DFT results

Calculations on Ta-doped Rh Σ5 (310)[001] symmetric tilt grain boundary (fcc) (substituting for Rh 1.8 Å from the boundary plane, one solute atom per 0.91 nm²) with r²SCAN (remark: this method missed its lab check) yield a segregation energy from a substitutional site in bulk Rh (negative if bound) of 0.12 eV.